Relaxed structures from a DFT study of CH on Se's site in free-standing monolayer PdSe2 (pentagonal)

They can include metastable forms and reference structures, such as a clean host or a free molecule. Learned potentials proposed many of the starting structures, and made any amorphous part.

A slab (CHPd60Se119, net moment 1 μB), relaxed in r2SCAN+rVV10:
181
Lattice="33.8549 0 0 0 29.2301 0 0 0 18" pbc="T T F"
Se 2.785 27.657 7.833
Se 10.047 24.771 7.947
Se 15.697 24.777 7.939
Se 21.352 24.782 7.945
Se 8.433 27.7 7.941
Se 14.087 27.702 7.939
Se 19.743 27.705 7.941
Se 4.321 1.404 8.05
Se 10.03 1.397 7.977
Se 15.692 1.398 7.95
Se 21.35 1.4 7.953
Se 27.007 1.408 7.983
Se 8.42 4.32 8.04
Se 14.081 4.32 7.976
Se 19.74 4.323 7.962
Se 25.401 4.326 7.996
Se 15.689 7.243 7.99
Se 21.349 7.245 7.984
Se 27.007 7.241 8.043
Se 14.079 10.162 8.02
Se 19.739 10.166 7.988
Se 25.397 10.168 8.032
Se 15.69 13.084 8.006
Se 21.35 13.088 7.996
Se 14.082 16.003 8.01
Se 19.741 16.009 7.982
Se 25.4 16.013 8.027
Se 10.04 18.919 8.028
Se 15.695 18.926 7.974
Se 21.352 18.933 7.972
Se 27.011 18.942 8.038
Se 8.434 21.843 8.003
Se 14.088 21.849 7.959
Se 19.743 21.855 7.951
Se 25.403 21.861 7.983
Se 4.397 24.756 7.967
Se 27.011 24.791 7.977
Se 25.401 27.711 7.967
Se 31.073 27.761 7.975
Se 32.786 1.278 8.138
Se 31.052 4.283 8.096
Se 10.028 7.241 8.061
Se 8.421 10.156 8.121
Se 31.044 10.159 8.132
Se 10.033 13.078 8.088
Se 27.009 13.09 8.065
Se 8.428 15.998 8.099
Se 31.046 16.022 8.138
Se 4.396 18.928 8.132
Se 2.785 21.866 8.12
Se 31.062 21.885 8.095
Se 2.741 4.283 8.192
Se 4.37 7.223 8.187
Se 32.657 7.217 8.165
Se 2.785 10.147 8.219
Se 4.396 13.078 8.192
Se 32.65 13.089 8.175
Se 2.794 16.01 8.195
Se 32.658 18.959 8.169
Se 32.669 24.873 8.151
Pd 2.012 0.617 8.607
Pd 7.811 0.692 8.721
Pd 13.476 0.697 8.707
Pd 19.131 0.702 8.702
Pd 24.786 0.706 8.725
Pd 16.302 3.623 8.719
Pd 21.954 3.625 8.723
Pd 19.13 6.547 8.731
Pd 19.131 12.394 8.748
Pd 19.134 18.241 8.727
Pd 10.659 21.158 8.746
Pd 16.307 21.161 8.713
Pd 21.958 21.168 8.719
Pd 7.836 24.086 8.729
Pd 13.483 24.084 8.703
Pd 19.134 24.087 8.699
Pd 24.787 24.094 8.721
Pd 5.006 27.005 8.656
Pd 10.652 27.004 8.699
Pd 16.305 27.007 8.694
Pd 21.958 27.012 8.704
Pd 27.619 27.025 8.728
Pd 33.333 27.219 8.694
Pd 30.468 0.699 8.812
Pd 10.646 3.616 8.757
Pd 27.605 3.62 8.785
Pd 7.825 6.531 8.848
Pd 13.478 6.541 8.759
Pd 24.78 6.548 8.764
Pd 30.425 6.524 8.847
Pd 10.653 9.463 8.827
Pd 16.303 9.469 8.754
Pd 21.953 9.472 8.753
Pd 27.601 9.466 8.82
Pd 13.481 12.39 8.789
Pd 24.78 12.396 8.785
Pd 10.658 15.311 8.82
Pd 16.306 15.315 8.751
Pd 21.955 15.32 8.751
Pd 27.603 15.324 8.826
Pd 7.837 18.239 8.835
Pd 13.484 18.238 8.755
Pd 24.784 18.247 8.763
Pd 5.016 21.17 8.836
Pd 27.61 21.182 8.78
Pd 2.199 24.129 8.828
Pd 30.443 24.128 8.802
Pd 4.98 3.595 8.851
Pd 33.238 3.552 8.927
Pd 5.008 9.451 8.939
Pd 33.235 9.453 8.942
Pd 7.832 12.385 8.891
Pd 30.421 12.392 8.882
Pd 5.017 15.314 8.925
Pd 33.241 15.324 8.942
Pd 2.196 18.251 8.939
Pd 30.427 18.259 8.87
Pd 33.252 21.203 8.915
Pd 2.171 6.509 8.982
Pd 2.19 12.384 8.971
C -0.003 29.193 9.089
Se 16.914 0.004 9.455
Se 22.564 0.009 9.467
Se 28.218 0.013 9.49
Se 7.219 2.897 9.534
Se 12.871 2.918 9.483
Se 18.52 2.927 9.467
Se 24.168 2.929 9.489
Se 11.271 5.835 9.536
Se 16.915 5.846 9.488
Se 22.557 5.85 9.498
Se 12.881 8.765 9.542
Se 18.523 8.773 9.499
Se 24.162 8.774 9.526
Se 16.918 11.697 9.512
Se 22.557 11.7 9.518
Se 12.885 14.622 9.548
Se 18.525 14.625 9.502
Se 24.164 14.628 9.53
Se 11.277 17.549 9.544
Se 16.919 17.549 9.492
Se 22.561 17.553 9.5
Se 12.881 20.475 9.494
Se 18.525 20.474 9.471
Se 24.17 20.482 9.495
Se 5.627 23.419 9.522
Se 11.268 23.396 9.471
Se 16.917 23.394 9.456
Se 22.566 23.4 9.466
Se 28.212 23.424 9.518
Se 7.215 26.321 9.459
Se 12.871 26.313 9.453
Se 18.522 26.316 9.452
Se 24.173 26.322 9.47
Se 1.652 26.426 9.503
Se 29.846 26.367 9.496
Se 5.588 29.207 9.463
Se 11.261 29.227 9.468
Se 1.548 2.78 9.636
Se 29.812 2.916 9.593
Se 5.626 5.81 9.639
Se 28.197 5.84 9.57
Se 7.237 8.752 9.65
Se 29.801 8.754 9.609
Se 11.278 11.691 9.58
Se 28.194 11.694 9.598
Se 7.243 14.621 9.65
Se 29.801 14.626 9.626
Se 5.637 17.555 9.643
Se 28.198 17.56 9.582
Se 7.243 20.484 9.564
Se 29.808 20.5 9.587
Se 0.009 23.457 9.641
Se 33.809 5.798 9.705
Se 1.578 8.749 9.737
Se 5.632 11.683 9.686
Se 33.824 11.689 9.713
Se 1.591 14.622 9.723
Se 33.838 17.561 9.705
Se 1.607 20.499 9.682
H 33.815 0.162 10.167

A slab (CHPd24Se47, charge -1), relaxed in rev-vdW-DF2:
73
Lattice="17.0348 11.7633 0 -17.0348 11.7633 0 0 0 18" pbc="T T F"
Se -14.226 10.203 7.871
Se -2.826 4.311 8.047
Se -6.91 7.276 8.001
Se -8.522 10.224 7.953
Se -2.819 10.228 8.047
Se 14.229 10.309 7.989
Se -12.669 13.191 7.984
Se -6.916 13.185 7.987
Se -8.532 16.125 8.035
Se -2.808 16.146 8.047
Se 8.511 16.096 8.045
Se 4.409 19.045 7.983
Se -1.109 1.266 8.118
Se -1.2 7.268 8.101
Se 10.112 7.301 8.057
Se 8.503 10.231 8.117
Se -1.209 13.187 8.099
Se 4.424 13.162 8.141
Se 10.12 13.156 8.088
Se 2.816 16.119 8.107
Se -1.219 19.134 8.077
Se 2.77 4.308 8.173
Se 4.41 7.274 8.17
Se 2.815 10.217 8.185
Pd -14.984 12.398 8.632
Pd -11.992 9.535 8.681
Pd -6.301 9.525 8.749
Pd -9.151 12.462 8.719
Pd -0.552 21.491 8.693
Pd 5.028 3.629 8.834
Pd -9.141 6.588 8.765
Pd -3.446 6.569 8.794
Pd 7.892 6.583 8.849
Pd 10.749 9.535 8.831
Pd -3.454 12.473 8.793
Pd -6.299 15.419 8.778
Pd 10.74 15.399 8.822
Pd -3.444 18.384 8.798
Pd 2.198 18.388 8.822
Pd -0.624 3.574 8.863
Pd -0.624 9.518 8.886
Pd 5.047 9.516 8.925
Pd 2.205 12.47 8.929
Pd 7.894 12.471 8.878
Pd 13.622 12.469 8.863
Pd -0.609 15.438 8.868
Pd 5.051 15.416 8.853
Pd 2.192 6.553 8.954
C -16.949 11.72 9.043
Se -5.676 5.881 9.549
Se -9.772 8.839 9.488
Se -4.086 8.815 9.545
Se -11.397 11.765 9.454
Se -5.692 11.766 9.516
Se -9.766 14.676 9.533
Se -4.074 14.718 9.542
Se 5.663 17.679 9.544
Se -4.025 20.63 9.533
Se 1.614 20.685 9.503
Se 1.531 2.789 9.629
Se -4.056 2.95 9.608
Se 5.68 5.849 9.648
Se 11.377 11.764 9.611
Se 7.284 14.725 9.613
Se -5.67 17.655 9.564
Se -0.018 17.705 9.616
Se -0.039 5.827 9.667
Se 1.575 8.801 9.71
Se 7.285 8.811 9.652
Se -0.03 11.768 9.666
Se 5.676 11.764 9.669
Se 1.6 14.729 9.668
H -0.079 0.078 10.129

A slab (CHPd60Se119, charge -1), relaxed in r2SCAN+rVV10:
181
Lattice="33.8549 0 0 0 29.2301 0 0 0 18" pbc="T T F"
Se 2.786 27.671 7.887
Se 4.346 1.409 7.996
Se 10.039 1.4 7.991
Se 15.695 1.395 7.986
Se 21.352 1.392 7.993
Se 27.01 1.389 8.021
Se 8.423 4.314 8.043
Se 14.083 4.316 7.997
Se 19.739 4.318 7.981
Se 25.397 4.317 7.994
Se 31.043 4.282 8.022
Se 15.691 7.242 7.998
Se 21.349 7.24 7.983
Se 27.005 7.232 8.005
Se 14.079 10.162 8.024
Se 19.737 10.166 7.984
Se 25.391 10.167 7.991
Se 15.69 13.087 8.014
Se 21.347 13.09 7.989
Se 27.004 13.091 8.02
Se 14.082 16.007 8.032
Se 19.739 16.014 7.994
Se 25.396 16.02 8.008
Se 15.693 18.932 8.012
Se 21.349 18.937 7.997
Se 27.005 18.946 8.031
Se 8.436 21.847 8.043
Se 14.087 21.852 8.011
Se 19.742 21.86 7.997
Se 25.402 21.871 8.01
Se 4.382 24.776 8.004
Se 10.044 24.777 7.998
Se 15.696 24.778 7.994
Se 21.351 24.781 7.999
Se 27.008 24.789 8.016
Se 8.437 27.693 7.978
Se 14.088 27.698 7.988
Se 19.743 27.704 7.99
Se 25.403 27.713 8.01
Se 31.072 27.779 7.974
Se 32.757 1.259 8.105
Se 4.383 7.219 8.145
Se 10.032 7.242 8.053
Se 32.665 7.216 8.081
Se 8.422 10.155 8.106
Se 31.04 10.162 8.052
Se 10.036 13.083 8.084
Se 32.651 13.091 8.108
Se 8.431 16.003 8.103
Se 31.044 16.025 8.087
Se 4.396 18.939 8.126
Se 10.04 18.927 8.058
Se 32.651 18.959 8.128
Se 2.791 21.871 8.122
Se 31.065 21.894 8.078
Se 32.652 24.858 8.098
Se 2.744 4.268 8.161
Se 2.788 10.145 8.16
Se 4.402 13.082 8.15
Se 2.798 16.014 8.157
Pd 2.038 0.631 8.628
Pd 7.822 0.69 8.735
Pd 13.479 0.697 8.743
Pd 19.131 0.702 8.743
Pd 16.304 3.623 8.744
Pd 21.955 3.624 8.743
Pd 19.131 6.546 8.739
Pd 24.781 6.546 8.748
Pd 21.953 9.47 8.74
Pd 19.131 12.394 8.747
Pd 21.955 15.319 8.749
Pd 5.007 27.015 8.699
Pd 10.655 27.007 8.744
Pd 16.306 27.008 8.746
Pd 33.309 27.207 8.692
Pd 24.783 0.707 8.764
Pd 30.466 0.703 8.824
Pd 4.987 3.602 8.83
Pd 10.651 3.62 8.77
Pd 27.606 3.616 8.775
Pd 33.232 3.552 8.837
Pd 7.828 6.532 8.837
Pd 13.48 6.542 8.767
Pd 30.433 6.526 8.774
Pd 10.653 9.464 8.82
Pd 16.304 9.469 8.757
Pd 27.599 9.464 8.764
Pd 13.481 12.39 8.793
Pd 24.78 12.395 8.752
Pd 30.423 12.391 8.814
Pd 10.658 15.313 8.829
Pd 16.306 15.315 8.768
Pd 27.601 15.322 8.789
Pd 7.835 18.24 8.85
Pd 13.482 18.239 8.788
Pd 19.132 18.242 8.754
Pd 24.781 18.247 8.764
Pd 30.424 18.255 8.834
Pd 5.016 21.174 8.849
Pd 10.659 21.162 8.789
Pd 16.307 21.162 8.76
Pd 21.958 21.167 8.755
Pd 27.609 21.18 8.789
Pd 2.183 24.127 8.836
Pd 7.832 24.088 8.77
Pd 13.482 24.085 8.757
Pd 19.132 24.088 8.752
Pd 24.784 24.096 8.763
Pd 30.436 24.125 8.803
Pd 21.958 27.011 8.754
Pd 27.619 27.021 8.767
Pd 2.176 6.507 8.919
Pd 5.006 9.451 8.898
Pd 33.231 9.453 8.861
Pd 2.192 12.383 8.913
Pd 7.833 12.385 8.873
Pd 5.016 15.315 8.899
Pd 33.239 15.322 8.886
Pd 2.193 18.25 8.912
Pd 33.254 21.197 8.886
C 0.081 29.193 9.034
Se 5.586 0.006 9.464
Se 11.259 0.006 9.497
Se 16.914 0.008 9.499
Se 22.565 0.008 9.514
Se 28.225 0.009 9.542
Se 7.212 2.894 9.536
Se 12.871 2.92 9.509
Se 18.522 2.931 9.496
Se 24.172 2.938 9.508
Se 11.269 5.843 9.54
Se 28.217 5.84 9.524
Se 16.917 5.85 9.501
Se 22.565 5.851 9.499
Se 12.878 8.765 9.543
Se 18.524 8.774 9.499
Se 24.169 8.777 9.499
Se 29.806 8.756 9.534
Se 16.92 11.696 9.515
Se 22.563 11.697 9.5
Se 28.202 11.689 9.538
Se 18.527 14.622 9.509
Se 24.169 14.625 9.509
Se 16.919 17.545 9.52
Se 22.564 17.547 9.511
Se 12.879 20.472 9.54
Se 18.526 20.471 9.512
Se 24.174 20.478 9.515
Se 5.614 23.424 9.546
Se 11.264 23.399 9.52
Se 16.916 23.393 9.51
Se 22.566 23.395 9.515
Se 28.215 23.414 9.545
Se 7.214 26.324 9.501
Se 12.872 26.315 9.508
Se 18.524 26.318 9.505
Se 24.176 26.324 9.516
Se 1.609 26.415 9.507
Se 29.86 26.369 9.501
Se 1.519 2.78 9.606
Se 29.829 2.936 9.561
Se 5.624 5.818 9.622
Se 33.811 5.795 9.627
Se 7.227 8.75 9.626
Se 11.275 11.691 9.576
Se 33.825 11.685 9.641
Se 7.235 14.617 9.637
Se 12.882 14.618 9.56
Se 29.805 14.621 9.571
Se 11.273 17.547 9.567
Se 5.627 17.553 9.634
Se 28.2 17.553 9.557
Se 7.237 20.481 9.591
Se 29.818 20.495 9.567
Se 33.834 23.453 9.624
Se 1.566 8.744 9.664
Se 5.626 11.684 9.65
Se 1.586 14.617 9.669
Se 33.83 17.555 9.659
Se 1.602 20.493 9.664
H 33.771 0.088 10.113
